DFT results

DFT-r2SCAN gives a germanium substitutional on silicon neighboring interstitial sodium in α-quartz silica (N↑ − N↓ equivalent to 0 μB at q = +1 and 1 μB at q = 0, higher-lying local minimum at q = 0) (remark: one charge is never the lowest (negative U)) a mass-weighted lattice relaxation ΔQ between the +1 and 0 charge states of 5.01 amu^½ Å and a maximum atomic displacement between charge states +1 and 0 of 0.45 Å.